the reaction Si3H8* → SiH3SiH2* + SiH3* on Si-terminated Mo3Si(110) precovered with 14.8 F per nm², 1.35 nm² cell; optB88-vdW//rev-vdW-DF2 (remark: the same calculation in rev-vdW-DF2 missed its lab check on clean surfaces' barriers; the layer has a lower arrangement that the search missed; the surface itself rearranges; counts from the reactant's rearranged layer; the top may be too high, as its layer is in a higher form than the reactant's; may include a further rebuilding of the surface; the barrier may be too low, as DFT didn't follow the whole path; an earlier saddle may be higher; it binds differently on the clean surface); TS energy shift, covered minus clean surface, gas-referenced 4.16 eV
Ru(CH3NC(CH3)NCH2)(Me-amd)(CO)2 adsorbed on Al/Ru-terminated RuAl(110), Me-amd: N,N'-dimethylacetamidinate; rev-vdW-DF2; intramolecular C–O bond length of the adsorbed species 1.25 angstrom
gaseous SiCl2Br2, name: dibromodichlorosilane; binary-encounter-Bethe (BEB) theory on G0W0 levels//ωB97X-D3(BJ) (remark: not checked against measurements); total electron-impact ionization cross section Q$_{ion}$(100 eV) 16.4 Å²; total electron-impact ionization cross section Q$_{ion}$(200 eV) 12.4 Å²; total electron-impact ionization cross section Q$_{ion}$(500 eV) 6.96 Å²; total electron-impact ionization cross section Q$_{ion}$(1000 eV) 4.14 Å²
the gas-phase oxidative addition CoCl2 + CH4 → CoH(CH3)Cl2; PBE0-D3(BJ)//ωB97X-D3(BJ) (remark: the same calculation in ωB97M-V missed its lab check on transition metals' reaction enthalpies; spin-contaminated; a species has a lower, rearranged form); enthalpy of reaction at 298 K 214.9 kJ/mol
the reaction Hf(CH3)(Cp)* → Hf(Cp)* + CH3* on Si-terminated HfSi(210) (axes b < c < a); RPBE//rev-vdW-DF2 (remark: this method puts whole depositions too far uphill); reaction energy for separately adsorbed reactants and products 1.07 eV
*CH$_2$CCH$_2$O → *CH$_2$CCH$_2$ + *O over Co(0001); harmonic transition-state theory on rev-vdW-DF2 (remark: this method missed its lab check on barriers); 200 °C forward rate constant, log10(k/s⁻¹) 9.1; 300 °C forward rate constant, log10(k/s⁻¹) 9.8; 400 °C forward rate constant, log10(k/s⁻¹) 10.3
hydrolytic cleavage of the Si-C linkage of Si(OH)$_3$-CF$_3$ by H$_3$O⁺(aq) (cluster model, low-k film as deposited or plasma-treated), microsolvated by 3 extra waters, 1 mol/L etchant, associative route; r2SCAN-D4/SMD//B3LYP-D4 (remark: this method missed its lab check; the change with temperature is unreliable; probably too high, as the hydronium must stay beside the bond); base-10 logarithm of the per-bond Eyring rate in s⁻¹ at 80 °C and an etchant concentration of 1 mol L⁻¹ -10.4; base-10 logarithm of the per-bond Eyring rate in s⁻¹ at 160 °C and an etchant concentration of 1 mol L⁻¹ -8.3
diamond cubic Si (Fd-3m), Al on Si's site next to interstitial Si, net spin 1 μB at charge +2 and 0 μB at charge +1; DD-r2SCAN (remark: it has rearranged away from the named sites; such values missed their lab check); classical (Franck-Condon) emission energy for radiative electron capture at charge +2 0.93 eV; vertical optical ionization energy, electron to the conduction band, initial charge state +1 0.95 eV; E$_{em}$ for hole capture at q = +1 (vertical, if radiative) 0.19 eV; vertical photoionization energy for hole emission from charge state +2 0.21 eV
amorphous InGaZnO4 with 6.9 OH per nm², band of the O-H stretch of OH bonded to Ga (one mode per cell) at the reacting site before the step O-H* + O-Si(SiCl3)Cl2* → (O)2Si(SiCl3)Cl* + HCl (earlier: Si2Cl6 binds at O-H and loses Cl as HCl; SiCl3 = trichlorosilyl), 1.2 nm² cell; PBEsol (remark: not checked against measurements; one small patch, and a learned potential made the glass); out-of-plane IR intensity per cell 5.4 km/mol
trivalent Ge center back-bonded to two Ge atoms and one O atom near the Ge(001)/Al$_2$O$_3$ interface, 0.9 Å into the Ge from interface 1, the upper (001) face of Ge against Al2O3, total charge -1, reaction: Ge-H + H in a bond of the channel → bare Ge + H2; r2SCAN + transition-state theory with a kT/h prefactor (remark: one path at one site in one model; not checked against measurements); decadic logarithm of the ZPVE-corrected rate constant of the reverse reaction in s⁻¹ at 125 °C -7.8; decadic logarithm of the ZPVE-corrected rate constant of the reverse reaction in s⁻¹ at 400 °C 0.9
cubic trinickel aluminide (Pm-3m), randomly distributed Al_Ni substitutional defects, 2.9 per 100 lattice sites, i.e. 4% of the Ni sublattice, ferromagnetic initialization; r2SCAN on PBEsol geometries (remark: any ferromagnetism of this host is weak, and may not be real; this functional tends to overestimate metals' moments); average magnitude of the atomic magnetic moments 0.16 μB; largest absolute magnetic moment on any atom 0.36 μB
rutile SnO2 (P42/mnm), F on O's site next to In on Sn's site, charge +1, spin 1/2, about Cs symmetry, nucleus: Sn with 6 O at 2.05 to 2.08 Å, 4.87 Å from the atom with the most spin, mean of 2 alike; DD-PBE0 on HSE06 geometries; atomic spin population (Voronoi partitioning) 0.000 electrons
wurtzite Al$_{0.67}$Sc$_{0.33}$N(0001) film sandwiched between two Nb(111) electrodes under short-circuit boundary conditions, thickness 8 cation layers, zigzag-chain ordering of the minority cation, bcc-Nb strained to the film's in-plane lattice, single domain, abrupt interfaces; RPBE on r2SCAN+rVV10 geometries (remark: the same calculation in HSE06 missed its lab check; the electrode is strained by up to 5.3%); electron Schottky barrier height with polarization pointing away from the interface 0.97 eV; n-type Schottky barrier with polarisation pointing towards the interface 0.75 eV; p-type SBH (polarization away from the interface) 1.97 eV; hole barrier Φ$_h$ at the interface with positive bound polarization charge 2.19 eV
amorphous 4:1:1 indium-gallium-zinc oxide, O atom (bonded to 3 In; to 4 In without the defect; 2.60 Å from the defect) at an O vacancy (charge +2; the missing O was bonded to 4 In; nearest metals In at 2.2 Å, In at 2.4 Å, In at 2.5 Å, In at 2.7 Å and In at 3.6 Å); r2SCAN (remark: such values missed their lab check; a learned potential made the glass); ¹⁷O quadrupolar coupling constant C_Q 3.45 MHz; quadrupole asymmetry parameter η 0.36
tetragonal TaTiN$_2$ (I4$_1$/amd), beryllium diffusion by exchange with a vacancy, ordered alloy, substitutional on the N site, paired with a N vacancy; RPBE on r2SCAN geometries (remark: the same calculation in r2SCAN missed its lab check); activation energy of diffusion at a fixed vacancy concentration 1.93 eV
hexagonal ruthenium metal (P6$_3$/mmc), randomly distributed Mg_Ru substitutional defects, defect-to-lattice-site ratio 3.1:100; PBEsol; atomic RMSD from ideal lattice sites 0.03 angstrom; greatest principal strain in any simulation cell with respect to the perfect crystal of equal volume, uncertain by ≤2 points 0.2 %
reaction Ir(EtCp)(cod)* → Ir(cod)* + (EtCp)* on Ir(111) precovered with 3.7 CO per nm², 1.61 nm² cell, cod: 1,5-cyclooctadiene; harmonic transition-state theory on rev-vdW-DF2 (remark: this method missed its lab check on clean surfaces' barriers; the barrier may be too high, as the path starts above the reactants' lowest state; any barrier to entering the layer is left out; DFT didn't follow the whole path; may be too fast, as any rise to the separated fragments isn't counted); log10(s$_r$) at 300 °C, with s$_r$ the reactive sticking coefficient without blocking by the layer -3.2
amorphous In-Ga-O with In:Ga = 1:1, O atom (bonded to 2 In and 1 Ga; 2.94 Å from the defect) at interstitial H (charge -1; as a hydroxyl; nearest metals Ga at 2.3 Å, Ga at 2.5 Å, In at 2.6 Å, Ga at 2.6 Å and In at 2.9 Å); r2SCAN (remark: such values missed their lab check; a learned potential made the glass; metals trap two of the electrons, and in HSE06 such forms are almost never as stable as charge +1; includes a lasting rearrangement of the glass); ¹⁷O quadrupolar coupling constant C_Q 5.85 MHz; quadrupole asymmetry parameter η 0.08
AlSb (F-43m) with Te on 3.12% of the Sb sites (5.4×10²⁰ cm⁻³), periodic array of neutral dopants, at the undoped r2SCAN+rVV10 lattice, no spin-orbit coupling; TASK on r2SCAN geometries (remark: the same calculation in HSE06 missed its lab check; the sampled k-points may miss some valleys); m*$_{opt}$ (undoped host + jellium, same electron concentration) 0.400 m0; unscreened ω$_p$ of the jellium-compensated pristine host at equal electron concentration 1.36 eV
(Y, Al) co-substituted perovskite BaTiO$_3$ (2 Y on Ba sites and 2 Al on Ti sites per 8 formula units), solid solution modeled by a single SQS, zero applied stress, Cm space group, a ≤ b ≤ c in pseudocubic notation; PBEsol (remark: not checked against measurements; its symmetry isn't settled; includes local shifts around the defects); mean Ti polar displacement ⟨u$_a$⟩ 0.014 angstrom; polar displacement parallel to b averaged over titanium sites 0.014 angstrom; avg. Ti polar shift ∥ c 0.147 angstrom
aqueous protolytic equilibrium [Ce(NO$_3$)(H$_2$O)$_7$]²⁺ ⇄ [Ce(NO$_3$)(OH)(H$_2$O)$_6$]⁺ + H⁺, ligand, in any protonation state: nitrate; PBE0-D3(BJ)/SMD//B3LYP-D4 with no outer waters and a literature proton hydration energy (remark: the same calculation in ωB97M-V/SMD missed its lab check; the method's mean absolute error on like measurements is 4.1 log units); pKa value at 25 °C 8.4
amorphous In-Ga oxide (In:Ga = 1:2), H atom (neighbours Ga at 1.79 Å (which has 3 O), In at 1.94 Å (5 O); nearest O at 2.59 and 2.61 Å) at an O vacancy holding one H (charge -1; as H on metal; the missing O was bonded to 2 Ga; nearest metals Ga at 1.4 Å, Ga at 1.7 Å, Ga at 2.6 Å, In at 2.9 Å and In at 3.5 Å); r2SCAN (remark: such values missed their lab check, which had only other elements; a learned potential made the glass; metals trap two of the electrons, and in HSE06 such forms are almost never as stable as charge +1); nuclear quadrupole coupling constant C_Q of ²H 0.047 MHz; quadrupole asymmetry parameter η 0.45
gaseous AlCl(OSiMe3), name: chloro(trimethylsiloxo)aluminium; G0W0@ωB97X-D3(BJ)//ωB97X-D3(BJ) (remark: not checked against measurements); IE of occupied level 1, numbered from the top with degenerate levels merged 8.8 eV; IE of occupied level 2, numbered from the top with degenerate levels merged 10.6 eV; IE of occupied level 3, numbered from the top with degenerate levels merged 12.0 eV; IE of occupied level 4, numbered from the top with degenerate levels merged 12.7 eV; IE of occupied level 5, numbered from the top with degenerate levels merged 13.3 eV; IE of occupied level 6, numbered from the top with degenerate levels merged 13.7 eV
gallium(III) nitride, fluorine at an interstitial site next to a manganese atom occupying a gallium lattice site (F$_{i}$–Mn$_{Ga}$), charge 0, spin 3/2, about Cs symmetry, nucleus: F with 1 Mn at 1.82 Å and 2 Ga at 2.04 Å, part of the defect, 1.82 Å from the atom with the most spin; HSE06 (remark: in a test radical the isotropic part was over 25% off the all-electron value); Fermi contact hyperfine constant for ¹⁹F 14.4 MHz; axial component b of the fluorine-19 hyperfine interaction (A∥ = a$_{iso}$ + 2b) -10.7 MHz
CH$_3$CH$_2$CH$_2$CH(ads) → CH$_3$CH$_2$CH$_2$C(ads) + H(ads) on Al/Cu-terminated θ-CuAl$_2$(101); rev-vdW-DF2 (remark: not checked against measurements); reaction energy for separately adsorbed reactants and products 0.41 eV
amorphous 2:3:1 indium-gallium-zinc oxide, O atom (neighbours Zn at 1.98 Å (which has 4 O), In at 2.11 Å (5 O), In at 2.11 Å (6 O)), quenched, defect-free, sample ID 8, 1 eV broadening applied, energy calibrant: measured ZnO peak; LAK with a full core hole on r2SCAN geometries (remark: not checked against measurements; a learned potential made the glass); σ$_{peak}$ (O K-edge absorption, 1st of 4 peaks) 0.95 Mb; maximum cross-section σ$_{max}$ of O K-edge absorption peak 2 of 4 0.74 Mb; O K-edge XANES peak cross-section (peak 3 of 4) 0.67 Mb; photoabsorption cross-section σ at O K-edge peak 4 of 4 0.54 Mb
4H-silicon carbide (P6$_3$mc), fluorine at an interstitial site next to a magnesium atom occupying a silicon lattice site (F$_{i}$–Mg$_{Si}$), Si_h site, net magnetic moment 0 μB at q = -1 and 1 μB at q = -2, not the lowest-energy form but a metastable one at q = -1; DD-r2SCAN (remark: one charge is never the lowest (negative U)); mass-weighted structural difference ΔQ = (Σ m$_i$ ΔR_i²)^½ between charge states -1 and -2 9.06 amu^½ Å; maximum ionic displacement between the -1 and -2 charge states 1.90 angstrom
an As dangling bond (backed by one Al, one Ga and one In) near the interface of Al2O3 on As-terminated In0.5Ga0.5As(001), 1.0 Å into the In0.5Ga0.5As from interface 2, the lower As-terminated (001) face of In0.5Ga0.5As against Al2O3, total charge 0, reaction: As-H + HCl → As-Cl + H2; r2SCAN+rVV10 (remark: one path at one site in one model; an end point may not be fully relaxed; the climb out of an intermediate well exceeds this barrier; more than one step, with one saddle converged; not checked against measurements); barrier for the forward reaction 0.10 eV
ferroelectric orthorhombic (Pca2_1) Hf$_{0.5}$Zr$_{0.5}$O$_2$ with 1.56% uncompensated oxygen vacancies (per O site), (001) film, +2% biaxial strain, one Hf$_{16}$Zr$_{16}$O$_{63}$ SQS, lowest-barrier unconstrained switching path found, 32 f.u.; r2SCAN+rVV10 (remark: the saddle is unconfirmed); V/N$_{cation}$ at the transition state 34.78 Å³; calculated energy gap (at the transition state) 1.73 eV
initially bare rutile GeO2(110), after replacing 5.6 O per nm² by 2 Br each, 1.07 nm² cell; rev-vdW-DF2//r2SCAN+rVV10 (remark: a rebuilt layer, which a real surface needn't reach; sensitive to the slab's thickness); vacuum potential energy step change from the unmodified surface, relative to the deep-slab potential -0.92 eV
amorphous In-Zn-O with In:Zn = 1:3, O atom (bonded to 4 Zn; 3.29 Å from the defect) at an O vacancy (charge 0; the missing O was bonded to 1 In and 3 Zn; nearest metals Zn at 1.5 Å, Zn at 1.5 Å, In at 2.1 Å, Zn at 2.5 Å and Zn at 3.0 Å); HSE06 on r2SCAN geometries (remark: such values missed their lab check; a learned potential made the glass; it may ionize in a larger cell); ¹⁷O quadrupolar coupling constant C_Q -2.30 MHz
niobium-doped In$_2$O$_3$ (Ia-3) containing 4.8×10²⁰ cm⁻³ of substitutional Nb_In (1.56% of that sublattice), neutral dopants periodically arranged on sites of symmetry 2 with 6-fold oxygen coordination, undoped lattice constants from r2SCAN, SOC omitted; r2SCAN (remark: the same calculation in HSE06 missed its lab check; the Fermi level is uncertain); Fermi level position above the VBM 2.859 eV; upward shift of the absorption onset energy 1.225 eV